Simulation summary

- (101)-oriented α-cristobalite SiO2 with a single-silanol surface concentration of 4.9 × 10¹⁴ cm⁻², C atom (in C2H7NSi; bonded to 3 H and N; one of 2 alike) of the adsorbed product of the step O-SiH(NMe2)2* + H → O-SiH(NMe2)* + HNMe2 (earlier: SiH(NMe2)3 binds at O-H and loses NMe2 as HNMe2), coverage 0.61 per nm²: PBEsol ΔSCF on r2SCAN+rVV10 geometries (remark: its lab check passed, but had no case like this; the product may have lower forms) C 1s binding energy (referenced to the vacuum level of the adsorbate-free surface, calibrated to one measured line) 291.30 eV